Simulation summary

With r²SCAN ΔSCF on r²SCAN+rVV10 geometries, we obtain for an O atom (in C4H12HfO4; bonded to C and Hf, and to Si of the surface) of reacted Hf(OMe)4 (split into C3H9HfO3 (on O) and CH3O (on Si)) on F/a-SiO2 at 4.1 F atoms nm⁻² (surface concentration Γ = 0.69 nm⁻²) (remark: its lab check passed, but had no case like this; one small patch, and a learned potential made the glass; the surface is metastable, as it has a lower form; other products may be lower) a core-level O 1s binding energy (from the vacuum level of the adsorbate-free surface, calibrated to one measured line) of 538.87 eV, a core-level O 1s binding-energy shift (relative to the substrate's own line) of 0.07 eV, an initial-state part of the O 1s shift (relative to the substrate's own line) of 0.36 eV and a final-state (screening) part of the O 1s shift (relative to the substrate's own line) of -0.29 eV.